First-principles data

r2SCAN+rVV10 run on MnI2 [P-3m1] finished: interlayer sliding barrier = 1.08 meV Å⁻², energy barrier for interlayer sliding at the more resistant gap if two exist = 1.08 meV Å⁻²
r²SCAN run on K3AsSe4 [#62] finished: calculated density = 3.27 g cm⁻³, energy relative to competing phases = -18 meV per atom, E_coh per atom = 2.92 eV atom⁻¹
rev-vdW-DF2 run on ordered Bi2Te1.5S1.5 [#160] finished: calculated density = 7.21 g cm⁻³, energy relative to competing phases = 10 meV per atom
r2SCAN+U run on Ca2MoO4 [Pbca] finished: computed band gap = 1.58 eV